DFT results

AcBr2I (Cmcm, no. 63) | MACE-MPA-0 (machine-learned potential) | B_0 20 GPa
Ir10CoAu (C2/m) | PET-OMat-S (machine-learned potential) | B_0 288 GPa
TlHF2 (I4/mcm) | GGA-PBEsol | B_0 32 GPa
Al3ScGe2Se2 (I4/mmm, no. 139) | GGA-PBEsol | B_0 76 GPa
Hf2Ta4NbC7 (I4mm) | GGA-PBEsol | B_0 313 GPa
In3AgPt2Y3 (P-62m, no. 189) | MACE-MPA-0 (machine-learned potential) | B_0 88 GPa
AlGa2Ni (Cmcm, no. 63) | GGA-PBEsol | B_0 115 GPa
InMgCa (Pnma, no. 62) | GGA-PBEsol | B_0 37 GPa
Al3Ga2N5 (Imm2, no. 44) | PET-OMat-S (machine-learned potential) | B_0 182 GPa
IrRu5Ti6 (Immm, no. 71) | MACE-MPA-0 (machine-learned potential) | B_0 227 GPa
Y3LuN2Bi2 (Imma, no. 74) | MACE-MPA-0 (machine-learned potential) | B_0 72 GPa
SnZn2GeO6 (R3, no. 146) | SevenNet-l3i5+D3(BJ) (machine-learned potential) | B_0 187 GPa
Ca3Pd2As4 (C2/m) | GGA-PBEsol | B_0 72 GPa
Ni4RhTa (F-43m, no. 216) | GGA-PBEsol | B_0 263 GPa
HgMgSe2 (Pmn2_1, no. 31) | r²SCAN | B_0 49 GPa
La3Y2Sc4Ga6 (F222) | PET-MAD-S 1.6 (machine-learned potential) | B_0 59 GPa
Ni2Fe (I4/mmm, no. 139) | EAM (force field) | B_0 278 GPa
SnVGe (P3_212, no. 153) | r²SCAN | B_0 112 GPa
RuCrNb2N2 (P4mm, no. 99) | MACE-MPA-0 (machine-learned potential) | B_0 239 GPa
MoNbSi (Pnma, no. 62) | PET-MAD-S 1.6 (machine-learned potential) | B_0 189 GPa
Al2TiBa3O9 (P-3m1, no. 164) | MACE-MPA-0 (machine-learned potential) | B_0 150 GPa
Bi3SbS2Se2Te2 (Pm, no. 6) | PET-OMat-S+D3(BJ) (machine-learned potential) | B_0 34 GPa
Rh3MnSc2 (Cmmm, no. 65) | GGA-PBEsol | B_0 165 GPa
Al3PtTa2 (P6_3/mmc, no. 194) | PET-OMat-S (machine-learned potential) | B_0 174 GPa